DFT results

r²SCAN gives alpha-Na2MoO4 a depth of the self-trapped hole's level of 1.62 eV, a hole self-trapping energy of 0.64 eV and a depth of the level of a hole self-trapped on O of 1.62 eV. r²SCAN predicts that GeSi2O6 [C2/c, monoclinic] has a depth of the self-trapped hole's level of 2.15 eV and a hole self-trapping energy of 0.705 eV. r²SCAN+rVV10 gives Mg2TaN3 [Cmc21] a depth of the self-trapped hole's level of 0.58 eV and a hole self-trapping energy of 0.08 eV. r²SCAN predicts that Ba2Cu2O3 [C2/m, monoclinic] has a depth of the self-trapped hole's level of 0.83 eV and a hole self-trapping energy of 0.36 eV. r²SCAN gives Wadsley–Roth Nb9VO25 a depth of the self-trapped hole's level of 1.72 eV, a hole self-trapping energy of 0.56 eV and a depth of the level of a hole self-trapped on O of 1.72 eV. r²SCAN gives Ba5SrO6 [C2/m, monoclinic] a depth of the self-trapped hole's level of 0.85 eV, a hole self-trapping energy of 0.25 eV and a depth of the level of a hole self-trapped on O of 0.85 eV. r²SCAN gives Zn2SiS4 [I-42m, tetragonal] a depth of the self-trapped hole's level of 0.78 eV and a hole self-trapping energy of 0.09 eV. r²SCAN gives MgAl2GeN4 [I-42m, tetragonal] a depth of the self-trapped hole's level of 0.94 eV and a hole self-trapping energy of 0.30 eV.